{"formula": "Mg₂CoZn₃", "sg": "R3̄m, No. 166", "xc": "r2SCAN-L", "volume per atom [Å³ per atom]": 15}
{"formula": "2H-SiC", "sg": "P6₃mc, No. 186", "case": "+2.4% shear strain between [11-20] and [1-100]", "xc": "Tersoff (force field)", "E_strained − E_unstrained [meV/atom]": 3.870, "stress in shear [GPa]": 5.117}
{"formula": "Zn₂CdS₂Se", "sg": "Cmc2₁, No. 36", "xc": "DFT (PBEsol)", "ΔE_f [eV/atom]": -0.7}
{"formula": "CaLa₂Hg₃", "sg": "P4/mmm, No. 123", "xc": "AM05", "density of states N(E) averaged over approximately E_F ± 0.2 eV [states/eV per atom]": 0.901}
{"formula": "B2 LaAg", "xc": "optB88-vdW", "remark": "without LO-TO splitting", "top zone-centre optical mode [cm⁻¹]": 100}
{"formula": "Ge₅S₂Se₃", "sg": "I4/mmm, No. 139", "xc": "hybrid DFT (HSE06)", "ΔE_f [eV/atom]": -0.1}
{"formula": "B2 MnPd", "case": "+1.8% shear strain between [110] and [001]", "xc": "MACE-MPA-0 (machine-learned potential)", "remark": "not the ground state; without LO-TO splitting", "top zone-centre optical mode [cm⁻¹]": 193}
{"formula": "SnS2", "sg": "Fd-3m", "case": "-2.4% uniaxial strain along [001]", "xc": "DFT (PBEsol)", "lowest ω_opt(Γ) (< 0 if imaginary) [cm⁻¹]": 55.84}